Calculated properties

- MnBiSe2I in C2/m, monoclinic: r²SCAN (remark: not the ground state) largest spin moment on one atom 4.582 μB